DFT results

Cl1 H2 Lu1 O2 (No. 62) (at 300 K) was studied in r2SCAN+rVV10, where its lattice thermal conductivity within one 100 nm grain (a) equals 1.2 W/(m K).
Within r2SCAN+U, La2MgMnO6 (R-3) (at 600 K) is found to have a lattice thermal conductivity within one 100 nm grain (a) of 1.6 W/(m K), a lattice thermal conductivity within one 100 nm grain (b) of 1.6 W/(m K) and a lattice thermal conductivity within one 100 nm grain (c) of 1.8 W/(m K).
Mg1 Mo2 O7 (No. 14) (at 300 K) was studied in DFT (r2SCAN), where its lattice thermal conductivity within one 100 nm grain (a) equals 1.7 W/(m K), its lattice thermal conductivity within one 100 nm grain (b) equals 1.6 W/(m K) and its lattice thermal conductivity within one 100 nm grain (c) equals 0.94 W/(m K).
Within DFT (r2SCAN), B1 Cl2 K1 O3 Zn2 (No. 155) (at 300 K) is found to have a lattice thermal conductivity within one 100 nm grain (a) of 1.5 W/(m K), a lattice thermal conductivity within one 100 nm grain (b) of 1.5 W/(m K) and a lattice thermal conductivity within one 100 nm grain (c) of 0.74 W/(m K).